Relaxed structures from a DFT study of interstitial H in amorphous In-Sn oxide (In:Sn = 9:1)

They can include metastable forms and reference structures, such as a clean host or a free molecule. Learned potentials proposed many of the starting structures, and made any amorphous part.

A periodic cell (In54O93Sn6), relaxed in r2SCAN:
153
Lattice="12.6427 0 0 0 12.6427 0 0 0 12.6427" pbc="T T T"
O 6.073 9.523 0.042
O 11.79 10.828 0.112
O 1.726 0.001 0.197
O 3.447 7.657 0.229
O 10.689 1.337 0.286
O 12.416 5.106 0.267
O 5.416 4.134 0.465
In 1.315 7.706 0.501
O 9.865 3.968 0.596
Sn 4.027 9.53 0.636
In 6.725 11.453 0.793
In 10.575 9.4 0.899
In 8.794 2 0.986
In 1.923 2.04 1.082
Sn 10.586 5.837 1.129
O 8.719 8.595 1.13
O 2.028 9.657 1.059
O 8.504 12.5 1.08
O 11.604 7.637 1.201
O 3.987 1.353 1.313
O 5.898 6.797 1.269
O 4.54 11.384 1.35
In 0.749 11.242 1.535
O 2.724 3.952 1.624
In 7.139 4.992 1.563
O 0.024 2.898 1.773
In 4.664 3.212 2.193
O 7.352 3.002 2.302
O 8.86 5.966 2.254
O 1.448 6.87 2.332
In 0.935 4.799 2.413
O 4.203 8.924 2.843
O 10.127 10.325 2.75
O 7.205 10.691 2.779
O 12.165 12.292 2.799
In 3.57 0.073 2.921
O 9.686 1.569 2.965
O 11.551 5.532 2.98
O 0.192 9.529 2.951
In 11.832 1.604 3.146
O 1.855 1.395 3.178
In 5.202 7.07 3.228
In 8.942 12.082 3.155
In 8.598 8.946 3.279
O 5.583 4.975 3.356
In 12.153 7.59 3.494
In 2.184 9.003 3.546
O 2.241 11.154 3.588
O 4.503 2.009 3.923
O 7.256 0.59 3.969
O 6.743 8.223 4.012
In 5.618 10.168 3.996
Sn 8.144 2.36 4.125
O 10.115 7.712 4.113
In 9.588 5.804 4.256
In 11.819 10.884 4.335
O 1.565 4.355 4.399
O 9.397 3.847 4.574
O 4.569 11.9 4.662
In 2.678 2.65 4.752
O 1.329 7.411 4.782
O 10.142 11.983 4.89
O 11.943 2.306 5.091
O 4.412 6.823 5.3
In 5.692 0.932 5.378
O 11.918 9.005 5.394
O 8.67 9.654 5.422
In 5.816 4.909 5.496
In 2.526 5.775 5.531
O 6.759 2.96 5.586
O 7.707 6.172 5.664
In 2.501 11.548 5.713
O 9.041 1.704 5.955
O 2.622 9.382 5.963
O 5.54 9.575 6.024
O 2.267 1.122 6.104
O 3.858 4.154 6.081
O 0.363 11.649 6.111
Sn 10.466 3.176 6.192
In 7.351 8.304 6.221
O 10.745 5.261 6.379
In 0.23 1.183 6.616
In 10.276 9.068 6.642
In 0.878 8.425 6.662
In 9.193 12.34 6.674
O 7.034 12.529 6.847
In 4.151 8.304 6.972
O 4.867 1.598 7.183
O 1.394 6.328 7.273
In 8.714 5.527 7.424
O 11.04 0.589 7.496
In 7.496 2.118 7.625
O 6.311 4.887 7.644
O 3.57 11.583 7.598
O 11.925 3.094 7.683
O 9.261 7.562 7.693
In 5.786 10.978 7.674
O 9.14 3.537 7.82
In 12.33 5.191 7.853
O 12.099 9.374 7.936
O 9.888 10.79 7.943
In 4.709 3.482 8.098
O 7.168 9.271 8.097
In 3.081 0.905 8.222
O 4.261 6.638 8.335
In 12.047 11.555 8.329
O 0.959 0.515 8.544
O 2.836 2.935 8.725
O 4.501 9.431 8.75
O 8.786 0.96 8.9
O 1.788 8.49 8.909
In 10.656 1.936 9.165
O 11.555 6.78 9.165
Sn 6.018 6.048 9.343
O 6.282 2.121 9.393
In 2.386 6.529 9.4
O 8.096 5.784 9.505
In 8.58 10.273 9.505
In 2.816 10.478 9.498
O 0.895 4.908 9.612
O 6.526 11.282 9.648
Sn 12.505 8.824 9.836
In 9.529 7.424 9.893
O 0.693 10.729 9.984
O 5.125 4.492 10.135
O 2.972 12.541 10.202
O 11.516 0.274 10.299
In 7.365 0.488 10.397
O 10.615 9.18 10.437
O 10.781 3.591 10.527
In 5.748 9.417 10.466
In 2.394 3.555 10.648
O 7.902 8.617 10.681
In 0.943 0.308 10.771
In 12.138 5.733 10.94
O 5.584 7.257 10.884
O 8.715 11.606 11.112
O 2.833 5.535 11.214
O 0.612 7.577 11.227
In 8.917 4.415 11.255
In 5.759 2.864 11.388
O 3.901 10.277 11.365
O 3.792 2.235 11.481
O 0.941 2.366 11.656
O 7.872 2.547 11.716
O 10.176 6.248 11.658
O 6.037 0.314 12.042
In 10.428 12.206 11.999
In 3.937 0.126 12.108
O 7.54 5.619 12.225
In 4.536 5.957 12.349
In 11.719 3.042 12.473
In 7.337 7.715 12.545
